Computed values

crystal & symmetry & case & theory & remark & cleavage energy [J/m²] \\
\hline
trigonal H2Cd2O3 & P-3m1, trigonal & isolated sheet, N = 2 layers & HSE06+D3 & - & 0.42 \\
monoclinic ordered MoSe1.5Te0.5 & Pm, monoclinic & isolated sheet, 1 ML & r²SCAN+rVV10 & - & 0.33 \\
hexagonal ZrSe2 (zirconium diselenide) & P6_3mc, hexagonal & isolated sheet, N = 2 layers & r²SCAN+D3(BJ) & - & 0.33 \\
rhombohedral CrCl3 & R-3 & sheet, 1 layer & rev-vdW-DF2 & - & 0.22 \\
2H-VSe2 & P63/mmc & sheet, 1 layer & r²SCAN+D3(BJ)-ATM & - & 0.32 \\
AuF2 & Cmce & sheet, 1 layer & r²SCAN+D3(BJ) & - & 0.55 \\
ZrPt2Se5Te & Cm & sheet, 2 layers & rVV10 & - & 0.43 \\
monoclinic V2O5 (vanadia) & C2/m, monoclinic & isolated sheet, N = 2 layers & r²SCAN+D3(BJ) & - & 0.49 \\
Zr3S5Te & P31m & sheet, 1 layer & r²SCAN+D3(BJ) & - & 0.30 \\
rhombohedral VSn2S6 & R-3, rhombohedral & isolated sheet, N = 2 layers & r²SCAN+D3(BJ) & doubtful: the cells may differ in a second way, such as a distortion that only some of them made, so their differences needn't come from the stated change & 0.24 \\
Ni5GaSe2 & I4/mmm & sheet, 2 layers & r²SCAN+rVV10 & - & 0.47 \\
monoclinic NbS2Br2 & C2/m, monoclinic & isolated sheet, N = 2 layers & rVV10 & - & 0.31 \\